optB88-vdW gives La3SbBiAs in C2/c (at 2 GPa) a density of states within about 0.4 eV of the Fermi energy of 0.195 states/eV per atom.

HISS gives YbCo2 in I4_1/amd a density of states within about 0.4 eV of the Fermi energy of 0.436 states/eV per atom, a spin polarisation of the electronic states near the Fermi level of -61.35 % and a maximum spin magnetic moment on a single atom of 1.791 μB.

HSE06 hybrid DFT predicts that LaAu2Cd2 in Fmmm has a density of states within about 0.4 eV of the Fermi energy of 0.439 states/eV per atom and a Γ-point frequency of the computational cell's topmost phonon branch of 161.4 1/cm.

TPSS gives IrW3O8 in Immm a density of states within about 0.4 eV of the Fermi energy of 0.468 states/eV per atom.

r2SCAN meta-GGA predicts that Lu2ZnIn in I4/mmm has a density of states within about 0.4 eV of the Fermi energy of 0.559 states/eV per atom and a Γ-point frequency of the computational cell's topmost phonon branch of 165.2 1/cm.

DFT-LDA predicts that NbV2S3 in R32 has a density of states within about 0.4 eV of the Fermi energy of 0.692 states/eV per atom and an energy relative to the composition-weighted average of NbS and VS in their P-6m2 forms of 32.22 meV per atom.

HSE06 hybrid DFT gives SrMnSn in P4/nmm (remark: not the ground state) a density of states within about 0.4 eV of the Fermi energy of 0.269 states/eV per atom, a spin polarisation of the electronic states near the Fermi level of -33.44 % and a maximum spin magnetic moment on a single atom of 4.640 μB.

HISS gives BaCa3Ag2 in P4mm a density of states within about 0.4 eV of the Fermi energy of 0.727 states/eV per atom.

PBEsol+SOC predicts that SnMo3Se8 in R-3 has a density of states within about 0.4 eV of the Fermi energy of 0.651 states/eV per atom, a maximum spin magnetic moment on a single atom of 1.079 μB and a maximum absolute local orbital moment of 0.008 μB.

r2SCAN meta-GGA predicts that VZr2Se5S in Cm has a density of states within about 0.4 eV of the Fermi energy of 0.371 states/eV per atom, a spin polarisation of the electronic states near the Fermi level of 71.96 % and a maximum spin magnetic moment on a single atom of 1.395 μB.

HSE06 hybrid DFT gives Sc2IrAg in Immm a density of states within about 0.4 eV of the Fermi energy of 0.466 states/eV per atom.

HSE12s predicts that Mg6Hf2ZrIn3 in C2/m has a density of states within about 0.4 eV of the Fermi energy of 0.372 states/eV per atom and an energy relative to the composition-weighted average of Mg2HfIn and Mg2ZrIn in their P4/mmm forms of -0.312 meV per atom.

DFT (PBEsol) gives Sr3Ca3CoCu2Al3 in Cm a density of states within about 0.4 eV of the Fermi energy of 0.891 states/eV per atom, a GH of 6.20 GPa, an E_Hill of 17.16 GPa, a Γ-point frequency of the computational cell's topmost phonon branch of 305.6 1/cm, an energy relative to the composition-weighted average of SrCaCuAl and SrCaCoAl in their R3m forms of -0.296 meV per atom and a Poisson's ratio (Hill) of 0.384.

r2SCAN meta-GGA gives TiRu6P4 in P-6m2 a density of states within about 0.4 eV of the Fermi energy of 0.400 states/eV per atom.

r2SCAN meta-GGA gives SrCaMg3Ga in R3m a density of states within about 0.4 eV of the Fermi energy of 0.599 states/eV per atom, a Γ-point frequency of the computational cell's topmost phonon branch of 291.0 1/cm and an energy relative to the composition-weighted average of Ca2Mg3Ga and Sr2Mg3Ga in their R-3m forms of 4.188 meV per atom.

AM05 predicts that Sc3ZnO in Pm-3m has a density of states within about 0.4 eV of the Fermi energy of 0.475 states/eV per atom.

DFT (PBEsol) predicts that Al3N2Sb in P3m1 (remark: doubtful) has a density of states within about 0.4 eV of the Fermi energy of 0.205 states/eV per atom.

HSE06 hybrid DFT gives AgCuAl4 in P4/mmm a density of states within about 0.4 eV of the Fermi energy of 0.228 states/eV per atom.

vdW-DF-C09 predicts that IrRu3 in Imm2 has a density of states within about 0.4 eV of the Fermi energy of 0.839 states/eV per atom and an enthalpy of mixing ΔH_mix with respect to pure P63/mmc ruthenium and P63/mmc iridium of -66.27 meV per atom.

rVV10 predicts that SnSiP2 in Cm (remark: doubtful: it relaxed to a cell whose proportions differ from the given one's by over 8%) has a density of states within about 0.4 eV of the Fermi energy of 0.088 states/eV per atom, a Γ-point frequency of the computational cell's topmost phonon branch of 443.3 1/cm and an energy relative to the composition-weighted average of SiP and SnP in their R3m forms of 33.73 meV per atom.

r2SCAN meta-GGA gives ordered Hf0.5Zr0.5Ta0.5Nb0.5Ge in C2/c a density of states within about 0.4 eV of the Fermi energy of 0.465 states/eV per atom, a Γ-point frequency of the computational cell's topmost phonon branch of 276.3 1/cm and an energy relative to the composition-weighted average of Zr2TaNbGe2 and Hf2TaNbGe2 in their Immm forms of 1.010 meV per atom.

r2SCAN meta-GGA predicts that TiCrRu5Ir in Amm2 has a density of states within about 0.4 eV of the Fermi energy of 0.993 states/eV per atom and a Γ-point frequency of the computational cell's topmost phonon branch of 240.6 1/cm.

r2SCAN meta-GGA predicts that lanthanum monoxide (LaO) in Fddd has a density of states within about 0.4 eV of the Fermi energy of 0.417 states/eV per atom.

DFT-LDA gives YMnFeAl2C in Pmmm a density of states within about 0.4 eV of the Fermi energy of 0.704 states/eV per atom, a spin polarisation of the electronic states near the Fermi level of -11.94 % and a maximum spin magnetic moment on a single atom of 0.265 μB.

SCAN gives In2Ga3P3TeSe2 in Pmm2 a density of states within about 0.4 eV of the Fermi energy of 0.052 states/eV per atom.

BEEF-vdW gives Ga2B2N2SbAs in Cm a density of states within about 0.4 eV of the Fermi energy of 0.094 states/eV per atom and an energy relative to the composition-weighted average of GaBNSb and GaBNAs in their P3m1 forms of 21.49 meV per atom.

vdW-DF-cx predicts that V8NiPd2Pt in C2/m has a density of states within about 0.4 eV of the Fermi energy of 1.049 states/eV per atom.

r2SCAN meta-GGA predicts that Ta3AlC2 in P6_3/mmc (P = 4 GPa) has a density of states within about 0.4 eV of the Fermi energy of 0.161 states/eV per atom.

mBEEF predicts that PtAgBi2 in P-3m1 has a density of states within about 0.4 eV of the Fermi energy of 0.348 states/eV per atom.

r2SCAN+SOC predicts that HfWN2 in P-6m2 has a density of states within about 0.4 eV of the Fermi energy of 0.394 states/eV per atom.

r2SCAN+SOC gives CoRhFeGa in Pmmm a density of states within about 0.4 eV of the Fermi energy of 0.357 states/eV per atom, a maximum spin magnetic moment on a single atom of 3.201 μB and a maximum absolute local orbital moment of 0.050 μB.

r2SCAN+rVV10 predicts that Cd6SSeTe4 in P3m1 has a density of states within about 0.4 eV of the Fermi energy of 0.277 states/eV per atom.